DFT results

Crystal; Symmetry; System; Functional; Remark; Result
amorphous InGaZnO4 (a-InGaZnO4); -; "O atom (bonded to 2 Ga and 1 Zn; to 1 In, 1 Ga and 1 Zn without the defect; 3.66 Å from the defect) at an O vacancy holding two H (charge 0; as one H on metal and a hydroxyl; the missing O was bonded to 3 In; nearest metals In at 2.0 Å, In at 2.1 Å, In at 2.3 Å, Zn at 3.0 Å and Zn at 3.2 Å)"; LAK on r2SCAN geometries; "such values missed their lab check; a learned potential made the glass; it may ionize in a larger cell; includes a lasting rearrangement of the glass"; ¹⁷O NMR quadrupolar coupling parameter C_Q 4.43 MHz
formation of LiI⁺, LiI and 2 outgoing electrons by electron impact on gas-phase [LiI]2; -; -; CCSD(T)//ωB97X-D3(BJ); not checked against measurements; thermodynamic threshold (T = 0 K) 10.07 eV
thermal ALD of Ir on Ir(211) from Ir(MeCp)(cod), then O2; -; doses: 10 Pa for 2 s then 100 Pa for 10 s, with 5 s purges, cod: 1,5-cyclooctadiene; a mean-field microkinetic model on rev-vdW-DF2 (worse than guessing on published processes); "this model missed its lab check; every site acts as a step edge in the model; the precursor already loosens a ligand as it lands; the model has no sink for the precursor's carbon, so any that stays limits growth; no growth of Ir, with solid C favoured; that may be false, as this functional puts deposition too far uphill; not yet steady"; net Ir GPC at 100 °C -0.012 atoms/nm²
a-In–Ga–Zn–O with cation ratio In:Ga:Zn = 1:3:6; -; "Ga atom (with a share of the trapped electrons; neighbours O at 1.82, 1.88 and 1.93 Å; nearest metal Ga at 2.35 Å; 4.18 Å from the defect) at interstitial H (charge -1; as a hydroxyl; nearest metals Zn at 2.3 Å, Zn at 2.4 Å, Ga at 2.4 Å, Zn at 2.7 Å and Zn at 2.9 Å)"; r²SCAN; "not checked against measurements; a learned potential made the glass; metals trap two of the electrons, and in HSE06 such forms are almost never as stable as charge +1; without the cell's charged background, about 0.2 eV higher per unit of positive charge; with the core hole its sign may differ"; "Ga 1s BE shift (initial state only) vs. mean Ga BE of the defect-free film -0.12 eV; Ga 1s binding energy shift in the initial-state approximation, relative to the same atom without the defect -0.15 eV"
amorphous Si3N4 surface with 4.3 NH2 nm⁻² and 4.3 NH nm⁻²; -; "H2O adsorbed on a full inhibitor layer of pivalic acid (bound by tBuCOOH + NH2* → C5H9O2* + NH3; 3.4 per nm²), in-plane cell area 1.16 nm²"; transition-state theory on optB88-vdW//r2SCAN+rVV10; "r2SCAN+rVV10 missed its lab check on layers' densities and losses; one patch of a glass that a learned potential made; the slab has a lower form"; log10 k_des (k_des in s⁻¹) for desorption of the intact molecule at 150 °C 12.6
α-cristobalite SiO2(101) with 2.4 OSiMe3 and 2.4 OH per nm²; -; reaction O-H* + HfCl4 → O-HfCl3* + HCl (first ligand exchange), in-plane supercell area 1.63 nm²; RPBE//r2SCAN+rVV10; not checked against measurements; "adsorption energy before reaction (negative if bound) 1.27 eV; energy change on going from the separated reactants to the separated products 1.40 eV; reaction energy excluding product desorption (separated reactants to adsorbed products) 1.75 eV; energy required to desorb the gaseous product -0.35 eV"
antipolar Pbca HfO2 (001) slab in vacuum (6 cation layers); -; hkl for a 10.0 × 5.2 × 5.0 Å cell, ε_biax = -1.5%, bare; one-shot HSE06 on r2SCAN+rVV10 orbitals and geometries; not checked against measurements; "E_surf (mean of both faces, relative to the equally strained crystal) 1.8 J/m²; E − E_bulk(monoclinic P21/c, unstrained) 555.6 meV per cation; ΔE_bulk of the parent crystal at the same strain vs. the strain-free m-phase (P21/c) 82.6 meV per cation"
B19′ ZrCu martensite; -; crystal structure from r²SCAN, cell edges a, b, c in order of increasing length; GGA-PBEsol; the lattice has imaginary phonons at 295 K in one or more functionals; vF (Fermi-surface average) 2.68 ×10⁵ m/s
the aqueous equilibrium [RuO(H2O)5]²⁺ + H2O2 ⇌ [Ru(HO2)(OH)(H2O)4]²⁺ + H2O; -; ligand, in any protonation state: peroxide; ωB97M-V/SMD//B3LYP-D4 with no outer waters; not checked against measurements, and ωB97M-V/SMD's mean absolute error on binding constants is 8.1 log units; "log K at 25 °C 1.5; ΔG°_rxn(25 °C) -8.5 kJ mol⁻¹"
Cu; Fm-3m; Ru-P pair (Ru on Cu's site and P on Cu's site), 3.63 Å pair in a 108-site cell, parent sites 3.57 Å apart, 4 host atoms common to both first shells; r²SCAN; -; "minimum P-Cu distance 2.52 Å; displacement of P from the ideal lattice site 0.01 Å"
gas-phase dissociative electron attachment e⁻ + GeEt2 → GeEt⁻ + C2H5; -; -; r2SCAN-D4//ωB97X-D3(BJ); not checked against measurements; thermodynamic threshold (T = 0 K) 1.30 eV
atomic N adsorbate on the NiSi (111) facet terminated by both Ni and Si; -; axes b < a < c, the most weakly bound atom of an adsorbed layer of 5.2 N atoms/nm² (4 per cell), with the others left on the surface, most stable site; rev-vdW-DF2; the layer reconstructs the surface, and other reconstructions may be lower; "z(N) − z(top atoms of clean surface) 0.55 Å; shortest N–Si distance 1.79 Å; distance from N to its nearest N neighbor in the adlayer 3.07 Å; N Bader charge -2.11 e"
gas-phase dissociative ionization e⁻ + GaMe2(OEt) → GaMe2 + OEt⁺ (rearranged) + 2 e⁻; -; -; B2GP-PLYP-D3(BJ)//ωB97X-D3(BJ); not checked against measurements; thermodynamic threshold (T = 0 K) 10.41 eV
WOBr2* → WBr2* + O* on W(110); -; -; harmonic transition-state theory on RPBE//rev-vdW-DF2; -; "base-10 logarithm of the forward reaction rate constant in s⁻¹ at 200 °C 10.5; base-10 logarithm of the forward reaction rate constant in s⁻¹ at 300 °C 10.8; base-10 logarithm of the forward reaction rate constant in s⁻¹ at 400 °C 11.0; log10 of the reverse rate coefficient in s⁻¹ per surface site at 300 °C, for unit coverages of the reacting species 1.9"
a-In-Zn-O (cation ratio In:Zn = 1:1); -; "O atom (of a hydroxyl; neighbours In at 2.12 Å (which has 5 O), In at 2.16 Å (5 O), Zn at 2.46 Å (5 O); H at 1.040 Å; 1.04 Å from the defect) at interstitial H (charge +1; as a hydroxyl; nearest metals Zn at 2.4 Å, In at 2.5 Å, Zn at 2.6 Å, In at 2.7 Å and Zn at 2.7 Å)"; LAK ΔSCF on r2SCAN geometries; "a learned potential made the glass; includes a lasting rearrangement of the glass; without the cell's charged background, about 0.2 eV higher per unit of positive charge"; XPS chemical shift ΔEb of the O 1s level relative to its mean in the defect-free film 0.80 eV
Si(100)-(2×1) passivated with one H per dimer atom (two per dimer); -; "etch step (*Ge)(*Si)(*SiH)SiH + H(g) → (*Si)(*SiH)SiH2 + *Ge• (H• breaking the Si-Ge back bond, from the Si side; Ge in place of one of the site's Si neighbours), 1.18 nm² slab cell"; HSE06-D3(BJ)//r2SCAN+rVV10; not checked against measurements; reaction energy relative to the separated reactants -1.04 eV